First-principles data

- bare TiN(100), reaction OctSH → C8H17S* + H* (by S-H scission, with the H going to the surface's N; OctSH = 1-octanethiol), 1.78 nm² cell: r2SCAN+rVV10 Bader charge of the reacting Ti atom at the transition state 1.85 e, Bader charge of the reacting N atom at the transition state -1.75 e, Bader charge of the reacting S atom at the transition state -0.43 e, Bader charge of the reacting H atom at the transition state 0.28 e